Crystal  Case  Method  Remark  Result
one Ge atom filling a single Ni vacancy 0.3 Å beneath the Ni/Si-terminated (111) facet of NiSi  indices refer to a cell with b < a < c  RPBE on rescaled rev-vdW-DF2 geometries  the same calculation in rev-vdW-DF2 missed its lab check on pure metals  substitution energy of Ge for Ni relative to solid Ge and ferromagnetic bulk Ni 1.08 eV; solute segregation energy (zero at the corresponding site 4.0 Å deep, negative where this site is more stable) -1.79 eV
substitutional Ag at a top-layer Al site of the Al/Ni-terminated NiAl(110) surface  -  BEEF-vdW on rescaled rev-vdW-DF2 geometries  the same calculation in rev-vdW-DF2 missed its lab check on pure metals  Ag_Al defect formation energy with chemical potentials from solid Ag and solid Al 1.21 eV; solute segregation energy (zero at the corresponding site 4.2 Å deep, negative where this site is more stable) -0.59 eV
Sb_Ti in TiSi2(111) (C54 phase, Si-terminated, site depth 4.7 Å)  cell edges a₀ < b₀ < c₀  BEEF-vdW on rescaled rev-vdW-DF2 geometries  the same calculation in rev-vdW-DF2 missed its lab check on pure metals; the clean surface is partly reconstructed  substitutional impurity formation energy (μ_Sb set by gaseous SbH3 minus 3/2 H2, μ_Ti by bulk solid Ti) 3.82 eV
oxygen replacing one molybdenum atom 4.6 Å below the tetragonal MoSi2(110) surface terminated by molybdenum and silicon  optimized geometry has O off its nominal site  rev-vdW-DF2  this method missed its lab check on pure metals  E_sub (O from H2O(g) − H2(g), Mo to Mo(s)) 3.71 eV
substitutional Nb on one Si site 6.1 Å below the Si-terminated CoSi2(111) surface  -  RPBE on rescaled rev-vdW-DF2 geometries  the same calculation in rev-vdW-DF2 missed its lab check on pure metals; the thin clean slab is slightly more stable with its upper planes slid  Nb_Si defect formation energy with chemical potentials from solid Nb and solid Si 0.42 eV
substitutional Ag on one Al site 4.0 Å below the Al-terminated Al3Ti(110) surface  -  rev-vdW-DF2  this method missed its lab check on pure metals  Ag_Al defect formation energy with chemical potentials from solid Ag and solid Al 1.41 eV
As_Ta in TaSi2(10-12) (Si-terminated, site depth 1.2 Å)  -  rev-vdW-DF2  this method missed its lab check on pure metals; metastable, as the impurity lies lower away from the site  substitutional impurity formation energy (μ_As set by gaseous AsH3 minus 3/2 H2, μ_Ta by bulk solid Ta) 1.62 eV
Zn-doped stepped Mo(321) (one substitutional dopant in the top plane)  -  BEEF-vdW on rescaled rev-vdW-DF2 geometries  the same calculation in rev-vdW-DF2 missed its lab check on pure metals  Zn_Mo defect formation energy with chemical potentials from solid Zn and solid Mo -0.91 eV; solute segregation energy (zero at the corresponding site 4.0 Å deep, negative where this site is more stable) -1.46 eV
substitutional Ga impurity at a lattice site 3.0 Å beneath the (10-10) surface of Ru  -  BEEF-vdW on rescaled rev-vdW-DF2 geometries  the same calculation in rev-vdW-DF2 missed its lab check on pure metals  substitutional impurity formation energy (μ_Ga set by gaseous GaH3 minus 3/2 H2, μ_Ru by bulk solid Ru) -1.31 eV; solute segregation energy (zero at the corresponding site 4.6 Å deep, negative where this site is more stable) 0.10 eV
substitutional Sb impurity at a lattice site 3.7 Å beneath the (100) surface of Rh  -  rev-vdW-DF2  this method missed its lab check on pure metals  substitutional impurity formation energy (μ_Sb set by gaseous SbH3 minus 3/2 H2, μ_Rh by bulk solid Rh) -1.71 eV
Ag in place of one Ni atom 0.7 Å below the Ni-terminated δ-Ni2Si(100) surface  axes b < a < c, Ag relaxes off the site  BEEF-vdW on rescaled rev-vdW-DF2 geometries  the same calculation in rev-vdW-DF2 missed its lab check on pure metals; the clean slab may be magnetic  substitution energy of Ag for Ni relative to solid Ag and ferromagnetic bulk Ni 0.74 eV
one Ge atom filling a single Rh vacancy 4.3 Å beneath the Al/Rh-terminated (110) facet of RhAl  -  RPBE on rescaled rev-vdW-DF2 geometries  the same calculation in rev-vdW-DF2 missed its lab check on pure metals  Ge_Rh defect formation energy with chemical potentials from solid Ge and solid Rh 3.59 eV
Ti in place of one N atom in the top plane of the N-terminated ε-TaN(10-11) surface  optimized geometry has Ti off its nominal site  BEEF-vdW on rescaled rev-vdW-DF2 geometries  the same calculation in rev-vdW-DF2 missed its lab check on pure metals; magnetic, but relaxed without spin  substitution energy (Ti taken from solid Ti, N returned to gaseous NH3 minus 3/2 H2) 2.61 eV
substitutional O on one Si site 1.5 Å below the Si-terminated IrSi(011) surface  b < a < c setting, O relaxes off-site  r2SCAN+rVV10 on rescaled rev-vdW-DF2 geometries  the same calculation in rev-vdW-DF2 missed its lab check on pure metals; metastable, as the impurity lies lower away from the site  E_sub (O from H2O(g) − H2(g), Si to Si(s)) 3.65 eV; solute segregation energy (zero at the corresponding site 4.5 Å deep, negative where this site is more stable) -1.37 eV
Al-terminated RuAl(100) with one Al atom in the surface plane replaced by Si  -  rev-vdW-DF2  this method missed its lab check on pure metals  Si_Al defect formation energy with chemical potentials from solid Si and solid Al 0.12 eV; solute segregation energy (zero at the corresponding site 5.8 Å deep, negative where this site is more stable) 0.48 eV
substitutional W at a top-layer Al site of the Al/Sc-terminated Al3Sc(111) surface  -  rev-vdW-DF2  this method missed its lab check on pure metals  W_Al defect formation energy with chemical potentials from solid W and solid Al 2.35 eV; solute segregation energy (zero at the corresponding site 4.9 Å deep, negative where this site is more stable) 0.86 eV
Ir on Zr's site in amorphous Ni50Zr50  mean over sites  r²SCAN  not checked against measurements; a learned potential made the glass; only 2 sites gave a value  substitutional energy with respect to bulk iridium and bulk zirconium -0.87 eV
Nb(110) with one top-layer Nb atom replaced by Ti  -  rev-vdW-DF2  this method missed its lab check on pure metals  Ti_Nb defect formation energy with chemical potentials from solid Ti and solid Nb -0.11 eV; solute segregation energy (zero at the corresponding site 4.6 Å deep, negative where this site is more stable) -0.17 eV
Cu(110) with one top-layer Cu atom replaced by Ta  -  r2SCAN+rVV10 on rescaled rev-vdW-DF2 geometries  the same calculation in rev-vdW-DF2 missed its lab check on pure metals  Ta_Cu defect formation energy with chemical potentials from solid Ta and solid Cu 2.18 eV; solute segregation energy (zero at the corresponding site 3.7 Å deep, negative where this site is more stable) 0.84 eV
substitutional As impurity at a lattice site 3.8 Å beneath the (100) surface of Ir  -  BEEF-vdW on rescaled rev-vdW-DF2 geometries  the same calculation in rev-vdW-DF2 missed its lab check on pure metals; the real surface reconstructs, unlike this one  substitutional impurity formation energy (μ_As set by gaseous AsH3 minus 3/2 H2, μ_Ir by bulk solid Ir) 0.76 eV
Mg in place of one Si atom 4.2 Å below the Si-terminated MnP-type RhSi(011) surface  axes b < a < c  r2SCAN+rVV10 on rescaled rev-vdW-DF2 geometries  the same calculation in rev-vdW-DF2 missed its lab check on pure metals  Mg_Si defect formation energy with chemical potentials from solid Mg and solid Si 1.63 eV
substitutional B at a top-layer Al site of the Al/Co-terminated CoAl(110) surface  -  rev-vdW-DF2  this method missed its lab check on pure metals  substitutional impurity formation energy (μ_B set by gaseous BH3 minus 3/2 H2, μ_Al by bulk solid Al) 0.63 eV; solute segregation energy (zero at the corresponding site 4.1 Å deep, negative where this site is more stable) -0.15 eV
Si in place of one Co atom 0.9 Å below the Co/Si-terminated CoSi(100) surface  Si relaxes off the site  BEEF-vdW on rescaled rev-vdW-DF2 geometries  the same calculation in rev-vdW-DF2 missed its lab check on pure metals; the clean slab may be magnetic  substitution energy of Si for Co relative to solid Si and ferromagnetic bulk Co 1.09 eV
Br_Si defect in the first atomic layer of Si-terminated t-WSi2(112)  optimized geometry has Br off its nominal site  rev-vdW-DF2  this method missed its lab check on pure metals  substitutional formation energy E_f (μ_Br from gaseous HBr minus 1/2 H2, μ_Si from bulk solid Si) -0.73 eV; solute segregation energy (zero at the corresponding site 4.4 Å deep, negative where this site is more stable) -4.59 eV